First-principles data

crystal; symmetry; case; theory; remark; result
amorphous Ga2O3; -; "O atom (neighbours Ga at 1.89 Å (which has 4 O), Ga at 1.89 Å (4 O), Ga at 1.90 Å (3 O); 2.52 Å from the defect) at an O vacancy holding one H (charge 0; as H on metal; the missing O was bonded to 3 Ga; nearest metals Ga at 1.7 Å, Ga at 1.9 Å, Ga at 2.5 Å, Ga at 3.3 Å and Ga at 3.3 Å)"; r²SCAN; "not checked against measurements; a learned potential made the glass; this form is never the stable one in HSE06"; "¹⁷O a_iso -66.4 MHz; ¹⁷O hyperfine principal value (smallest in magnitude) -56.9 MHz; oxygen-17 principal hyperfine parameter A of intermediate magnitude -57.4 MHz; principal ¹⁷O hyperfine coupling constant of largest magnitude -84.9 MHz"
anatase TiO2; I4_1/amd; substitutional yttrium on the titanium site (YTi), charge +1, spin 1, about D2d symmetry, nucleus: O with 2 Ti at 2.13 to 2.14 Å and 1 Y at 2.33 Å, with the most spin, mean of 2 alike; HSE06; a lower, rearranged state exists; "smallest-magnitude principal value of the ¹⁷O hyperfine tensor 40.5 MHz; oxygen-17 hyperfine interaction tensor eigenvalue with the middle absolute value 41.7 MHz; ¹⁷O principal hyperfine coupling constant (largest in magnitude) -155 MHz; core spin-polarisation contribution to A_iso(¹⁷O) 56.0 MHz"
amorphous indium zinc oxide with an atomic In:Zn ratio of 1:3; -; "O atom (bonded to 1 In and 3 Zn; 3.51 Å from the defect) at interstitial H (charge -1; as H on metal; nearest metals Zn at 1.7 Å, Zn at 1.7 Å, Zn at 2.9 Å, In at 2.9 Å and Zn at 3.1 Å)"; r²SCAN; "such values missed their lab check; a learned potential made the glass; usually not the lowest form at this charge"; "¹⁷O quadrupolar coupling constant C_Q 3.39 MHz; electric field gradient asymmetry parameter 0.21"
4H-SiC; -; vacancy–hydrogen complex (Va_C–H_i), 4H polytype, charge +1, Cs symmetry, local vibrational mode: the only one, mainly a stretch of Si-H; r²SCAN; "may depend on the cell's size and k-points; rough, as the stretch pulls hard on its neighbours"; "harmonic frequency shift on replacing the defect's hydrogen with deuterium -443.9 cm-1; harmonic H/D frequency ratio with the defect's H replaced by D 1.377"
clean (-111) face of HfO2 in the monoclinic phase; -; "O atom (bonded to H and C, and to Hf of the surface; donating an H bond to O) of intact adsorbed iPrOH, adsorbate coverage of 0.76 per nm²"; HSE06 ΔSCF on r²SCAN+rVV10 geometries; its lab check passed, but had no case like this; "O 1s binding energy (referenced to the vacuum level of the adsorbate-free surface, calibrated to one measured line) 537.69 eV; O 1s CLS relative to the substrate component 2.20 eV"
reaction GeH(SiH3)2-H + F⁻ (Ge-H cleavage, aqueous, SiGe cluster model); -; adduct-free direct pathway, 1 M etchant, 3 added explicit waters; ωB97M-V/SMD//B3LYP-D4; this method missed its lab check; "electronic energy change on forming the reactant complex from the isolated reactants -23.2 kJ/mol; electronic energy of the transition state relative to the separated reactants (Ge-O forms, Ge-H breaks and H transfer) 136.2 kJ/mol; electronic energy of the exit-channel complex relative to the separated-reactant asymptote 14.8 kJ/mol"
low-density amorphous structure of InGaZnO4 at 5.53 grams per cubic centimetre; -; O atom (bonded to 1 In and 2 Ga at 1.86 to 2.20 Å), defect-free, melt-quenched sample 1; r²SCAN with semicore states; "such values missed their lab check; a learned potential made the glass"; ¹⁷O quadrupolar coupling constant C_Q 4.23 MHz
Ge on Sn's site in free-standing monolayer 1T-SnS2; -; -; r²SCAN+rVV10; "depends on the cell's size; such values missed their lab check"; "(0/−1) defect level above the top of the valence band 2.16 eV; (0/−1) defect level below the bottom of the conduction band -0.20 eV; charge-state transition energy E(0/-1) on the absolute vacuum scale -4.96 eV"